| Crystal | Case | Theory | Remark | Result |
|---|---|---|---|---|
| amorphous-phase InGaZnO4 | In atom (bonded to 5 O; 3.99 Å from the defect) at interstitial H (charge +1; as a hydroxyl; nearest metals Zn at 2.2 Å, Zn at 2.4 Å, Zn at 2.7 Å, In at 2.7 Å and In at 2.9 Å) | r2SCAN meta-GGA | such values missed their lab check, which had only other elements; a learned potential made the glass | ¹¹⁵In quadrupolar coupling constant C_Q 265 MHz; EFG asymmetry parameter η 0.54 |
| a-In–Ga–Zn–O with cation ratio In:Ga:Zn = 2:3:1 | In atom (bonded to 5 O; 3.44 Å from the defect) at an O vacancy holding two H (charge 0; as two H on metals; the missing O was bonded to 2 In, 1 Ga and 1 Zn; nearest metals In at 1.8 Å, Ga at 2.1 Å, Zn at 2.4 Å, In at 2.4 Å and In at 3.4 Å) | HSE06 on r2SCAN geometries | such values missed their lab check, which had only other elements; a learned potential made the glass | ¹¹⁵In quadrupolar coupling constant C_Q -168 MHz |
| a-In–Ga–Zn–O with cation ratio In:Ga:Zn = 2:2:1 | In atom (bonded to 5 O and 1 H; to 5 O without the defect; 2.03 Å from the defect) at interstitial H (charge -1; as H on metal; nearest metals Zn at 1.6 Å, In at 2.0 Å, In at 3.3 Å, Ga at 3.4 Å and In at 3.6 Å) | HSE06 on r2SCAN geometries | such values missed their lab check, which had only other elements; a learned potential made the glass; usually not the lowest form at this charge; includes a lasting rearrangement of the glass | ¹¹⁵In quadrupolar coupling constant C_Q -200 MHz |
| a-In–Ga–Zn–O with cation ratio In:Ga:Zn = 5:1:3 | In atom (bonded to 5 O; 3.99 Å from the defect) at an O vacancy holding two H (charge 0; as two H on metals; the missing O was bonded to 3 In and 1 Ga; nearest metals Ga at 1.9 Å, In at 2.3 Å, In at 2.3 Å, In at 2.4 Å and In at 3.5 Å) | HSE06 on r2SCAN geometries | such values missed their lab check, which had only other elements; a learned potential made the glass | ¹¹⁵In quadrupolar coupling constant C_Q -185 MHz |
| a-In–Ga–Zn–O with cation ratio In:Ga:Zn = 2:1:1 | In atom (bonded to 6 O; 3.75 Å from the defect) at interstitial H (charge -1; as H on metal; nearest metals Ga at 1.5 Å, In at 2.3 Å, In at 2.9 Å, In at 3.1 Å and In at 3.3 Å) | HSE06 on r2SCAN geometries | such values missed their lab check, which had only other elements; a learned potential made the glass; usually not the lowest form at this charge; includes a lasting rearrangement of the glass | ¹¹⁵In quadrupolar coupling constant C_Q 201 MHz |
| a-In–Ga–Zn–O with cation ratio In:Ga:Zn = 1:1:2 | In atom (bonded to 5 O; to 6 O without the defect; 3.96 Å from the defect) at interstitial H (charge +1; as a hydroxyl; nearest metals Zn at 2.3 Å, In at 2.6 Å, In at 2.8 Å, Ga at 2.8 Å and Zn at 3.3 Å) | HSE06 on r2SCAN geometries | such values missed their lab check, which had only other elements; a learned potential made the glass | ¹¹⁵In quadrupolar coupling constant C_Q -311 MHz |
| a-In–Ga–Zn–O with cation ratio In:Ga:Zn = 10:1:1 | In atom (bonded to 5 O at 2.02 to 2.22 Å), quenched sample no. 2, free of defects | LAK on r2SCAN geometries | such values missed their lab check, which had only other elements; a learned potential made the glass | ¹¹⁵In quadrupolar coupling constant C_Q -198 MHz |
| amorphous In2O3 | In atom (bonded to 6 O; 3.93 Å from the defect) at interstitial H (charge +1; as a hydroxyl; nearest metals In at 2.5 Å, In at 2.5 Å, In at 2.6 Å, In at 2.7 Å and In at 2.8 Å) | LAK on r2SCAN geometries | such values missed their lab check, which had only other elements; a learned potential made the glass | ¹¹⁵In quadrupolar coupling constant C_Q -213 MHz |
| In-Ga-O in the amorphous phase (In:Ga at. ratio 1:1) | In atom (bonded to 7 O; 3.31 Å from the defect) at an O vacancy (charge +2; the missing O was bonded to 3 In; nearest metals In at 1.9 Å, In at 2.3 Å, In at 2.4 Å, In at 3.1 Å and Ga at 3.2 Å) | LAK on r2SCAN geometries | such values missed their lab check, which had only other elements; a learned potential made the glass | ¹¹⁵In quadrupolar coupling constant C_Q -117 MHz |
| In-Zn-O in the amorphous phase (In:Zn at. ratio 1:1) | In atom (bonded to 5 O; 3.80 Å from the defect) at an O vacancy (charge +2; the missing O was bonded to 1 In and 3 Zn; nearest metals Zn at 2.3 Å, Zn at 2.3 Å, Zn at 2.5 Å, In at 2.5 Å and Zn at 3.0 Å) | HSE06 on r2SCAN geometries | such values missed their lab check, which had only other elements; a learned potential made the glass | ¹¹⁵In quadrupolar coupling constant C_Q -272 MHz |
| a-In–Ga–Zn–O with cation ratio In:Ga:Zn = 4:2:3 | In atom (bonded to 6 O; to 5 O without the defect; 3.20 Å from the defect) at interstitial H (charge -1; as H on metal; nearest metals Zn at 1.7 Å, Zn at 1.8 Å, In at 2.4 Å, In at 3.2 Å and Ga at 3.2 Å) | LAK on r2SCAN geometries | such values missed their lab check, which had only other elements; a learned potential made the glass; usually not the lowest form at this charge; includes a lasting rearrangement of the glass | ¹¹⁵In quadrupolar coupling constant C_Q -218 MHz |
| a-In–Ga–Zn–O with cation ratio In:Ga:Zn = 1:3:2 | In atom (bonded to 4 O at 2.01 to 2.12 Å), quenched sample no. 1, free of defects | HSE06 on r2SCAN geometries | such values missed their lab check, which had only other elements; a learned potential made the glass | ¹¹⁵In quadrupolar coupling constant C_Q -297 MHz |
| In-Ga-O in the amorphous phase (In:Ga at. ratio 3:1) | In atom (with a share of the trapped electrons; neighbours O at 2.12, 2.13, 2.14 and 2.34 Å; nearest metal In at 3.00 Å; 1.79 Å from the defect) at an O vacancy (charge 0; the missing O was bonded to 3 In; nearest metals In at 1.8 Å, In at 2.2 Å, In at 2.3 Å, In at 2.8 Å and Ga at 3.8 Å) | LAK on r2SCAN geometries | such values missed their lab check, which had only other elements; a learned potential made the glass | ¹¹⁵In quadrupolar coupling constant C_Q 235 MHz; EFG asymmetry parameter η 0.55 |
| amorphous In-Ga-Zn oxide (In:Ga:Zn = 5:1:6) | In atom (bonded to 5 O; 2.74 Å from the defect) at an O vacancy holding one H (charge +1; as H on metal; the missing O was bonded to 1 In, 1 Ga and 1 Zn; nearest metals Zn at 1.8 Å, Ga at 2.0 Å, In at 2.7 Å, Zn at 3.3 Å and Zn at 3.4 Å) | LAK on r2SCAN geometries | such values missed their lab check, which had only other elements; a learned potential made the glass | ¹¹⁵In quadrupolar coupling constant C_Q 239 MHz |
| a-In–Ga–Zn–O with cation ratio In:Ga:Zn = 4:1:1 | In atom (bonded to 6 O; 3.68 Å from the defect) at an O vacancy (charge 0; the missing O was bonded to 3 In and 1 Zn; nearest metals Zn at 1.9 Å, In at 2.0 Å, In at 2.1 Å, In at 2.3 Å and In at 3.7 Å) | HSE06 on r2SCAN geometries | such values missed their lab check, which had only other elements; a learned potential made the glass; it may ionize in a larger cell | ¹¹⁵In quadrupolar coupling constant C_Q 111 MHz |
| amorphous In-Ga-Zn oxide (In:Ga:Zn = 3:1:1) | In atom (bonded to 5 O and 1 H; to 6 O without the defect; 1.98 Å from the defect) at an O vacancy holding one H (charge +1; as H on metal; the missing O was bonded to 3 In; nearest metals In at 2.0 Å, In at 2.1 Å, In at 2.2 Å, In at 3.2 Å and Ga at 3.6 Å) | HSE06 on r2SCAN geometries | such values missed their lab check, which had only other elements; a learned potential made the glass | ¹¹⁵In quadrupolar coupling constant C_Q 172 MHz |
| In-Zn-O in the amorphous phase (In:Zn at. ratio 5:1) | In atom (bonded to 6 O; 3.21 Å from the defect) at interstitial H (charge +1; as a hydroxyl; nearest metals In at 2.4 Å, Zn at 2.5 Å, In at 2.6 Å, Zn at 2.9 Å and In at 3.2 Å) | LAK on r2SCAN geometries | such values missed their lab check, which had only other elements; a learned potential made the glass | ¹¹⁵In quadrupolar coupling constant C_Q -314 MHz |
| a-In–Ga–Zn–O with cation ratio In:Ga:Zn = 1:2:1 | In atom (bonded to 6 O at 2.11 to 2.27 Å), quenched sample no. 1, free of defects | LAK on r2SCAN geometries | such values missed their lab check, which had only other elements; a learned potential made the glass; the sign means little, as η is near 1 | ¹¹⁵In quadrupolar coupling constant C_Q 157 MHz |
| a-In–Ga–Zn–O with cation ratio In:Ga:Zn = 3:2:1 | In atom (bonded to 5 O at 2.03 to 2.36 Å), quenched sample no. 2, free of defects | r2SCAN meta-GGA | such values missed their lab check, which had only other elements; a learned potential made the glass | ¹¹⁵In quadrupolar coupling constant C_Q -162 MHz; EFG asymmetry parameter η 0.87 |